DFT results

compound  space group  observed  functional  result
L12 Ni<sub>3</sub>Si  -  -  vdW-DF-cx  volume 10.5 Å³ per atom
FeGe<sub>2</sub>  I4/mcm, #140  -  HSE06  energy of formation 0.09 eV per atom
orthorhombic CaN<sub>2</sub>Si  -  optical gap 4.16 eV (orthorhombic, powder, diffuse reflection spectrum)  PBE+D3  computed band gap 3.60 eV
alpha-NbO<sub>2</sub>  -  formation enthalpy -190.4 kcal/mol (deformed rutile, 298.15 K, third-law analysis of data at 1673-1823 K, H2 reduction equilibrium)  vdW-DF-cx  energy of formation -2.65 eV per atom
AlI3  P21/c  -  rVV10  lattice constant a 9.597 Å; lattice constant b 6.004 Å; lattice constant c 11.850 Å; cell angle β 107.80 degrees
half-Heusler CoSbTi  -  Young's modulus 196 GPa (half-Heusler, polycrystal, PEM)  revPBE+D3  isotropic shear modulus 87.7 GPa; isotropic Young's modulus 223 GPa; isotropic Poisson's ratio 0.271; elastic constant C11 299 GPa; elastic constant C12 93.3 GPa; elastic constant C13 93.3 GPa
B2CeCo3  P6/mmm  -  LDA  spin moment of Ce 0.00 μB; spin moment of Co 0.00 μB
aragonite-type CO<sub>3</sub>Sr  -  bulk modulus 58 GPa (strontianite, diamond-anvil direct volume measurement)  r2SCAN, Reuss's bound, as under hydrostatic pressure  bulk modulus 62 GPa